DFT results

formula, symmetry, case, theory, remark, result, lab value
wurtz-stannite Ag2CdSiS4, -, -, Boltzmann equation in r2SCAN, -, "coherence fraction κC/(κP + κC) at 300 K from r2SCAN BTE calculations 19.78 %; highest-to-lowest directional ratio of lattice thermal conductivity κl at 300 K obtained by solving the BTE with r2SCAN force constants 1.29; minimum over directions of the lattice thermal conductivity κl at 300 K from r2SCAN Boltzmann transport 0.62 W m-1 K-1; average relative linewidth ⟨Γ/ω⟩ at 300 K from the r2SCAN phonon Boltzmann equation 4.90 %; κl,avg (300 K, phonon BTE, r2SCAN) 0.73 W m-1 K-1", -
rhombohedral Pr-Th compound Pr2Th3, R-3m, -, "r2SCAN, for the best-conducting or the mean polarisation", -, lowest plasmon energy (best-conducting or mean polarization) 11.75 eV, -
monoclinic Cu2CdGeTe2Se2, C2, -, DFT-r2SCAN, -, "a-axis lattice thermal conductivity at 300 K (r2SCAN, phonon BTE) 3.64 W m-1 K-1; r2SCAN lattice thermal conductivity κL in the b direction at 300 K from the phonon Boltzmann equation 3.86 W m-1 K-1; c-axis phonon thermal conductivity κph at T = 300 K (Boltzmann transport equation, r²SCAN meta-GGA) 4.22 W m-1 K-1; mean free path above which phonons carry half of the heat at 300 K (Boltzmann transport, r²SCAN) 114.5 nm; κL (avg., isotopically pure, 300 K, r2SCAN-BTE) 3.91 W m-1 K-1; r2SCAN BTE 4ph share of heat-carrying phonon scattering at T = 300 K 14.7 %", -
orthorhombic titanium gallium silicide TiGaSi, Cmcm, "gap: HSE06, wavelength: 365, period: 100, width: 30, height: 150", "Meep, on PBEsol", -, wire-grid polarizer extinction ratio at 365 nm 40.9 dB; WGP transmittance at 365 nm 63 %, -
orthorhombic ordered ZrSn0.5Si1.5, Pmmn, -, DFT-r2SCAN, -, rigidity modulus 75 GPa; Young modulus 184 GPa, -
monoclinic strontium tin sulfide SrSn3S4, Pm, -, DFT-HSE06, -, calculated E_gap 1.08 eV, -
tetragonal ordered BeSe0.5S0.5, P-4m2, -, r2SCAN+rVV10, -, net magnetization 0.00 μB/atom, -
tetragonal magnesium manganese telluride MgMnTe2, P-4m2, temperature: 300, DFT-HSE06, without scattering by spins, "κph at 300 K along the most thermally conductive direction, from the BTE at the HSE06 level 12.80 W m-1 K-1; orientation-averaged phonon thermal conductivity at 300 K excluding phonon-isotope scattering (BTE with the HSE06 hybrid functional) 12.49 W m-1 K-1; lattice thermal conductivity κa at 300 K (Boltzmann transport, HSE06 hybrid functional) 11.80 W m-1 K-1; lattice contribution to the thermal conductivity along b at 300 K (Boltzmann transport, HSE06 hybrid functional) 11.80 W m-1 K-1; c-axis lattice thermal conductivity at 300 K from the Boltzmann transport equation with HSE06 12.80 W m-1 K-1", -
HfSe3, P21/m, -, evGW0 from r2SCAN, -, minimum vertical QP gap in eigenvalue-only self-consistent GW with fixed W (evGW0) 1.66 eV, -
jeppeite (K2Ti6O13), C2/m, -, Boltzmann equation in the hybrid HSE06, -, "relative coherence contribution to the lattice thermal conductivity at 300 K (BTE, HSE06) 18.00 %; max-to-min anisotropy ratio of the phonon thermal conductivity at 300 K from HSE06 BTE calculations 2.16; HSE06 lattice thermal conductivity along the least conductive direction at 300 K 2.50 W m-1 K-1; HSE06-BTE average phonon linewidth normalized by frequency at 300 K 3.10 %; orientationally averaged κph at T = 300 K from the BTE with HSE06 force constants 4.01 W m-1 K-1", "thermal conductivity = 3.52 W/(m K) (ceramic, 300 K, 2.2% porosity)"
double perovskite Ba2LuSbO6, -, -, DFT-r2SCAN, -, LTC in the direction of easiest heat flow at 300 K from the phonon Boltzmann equation at the r2SCAN level 5.67 W m-1 K-1, -
LaAsTe, Pnma, -, r2SCAN+D4, -, net magnetization 0.00 μB/atom, -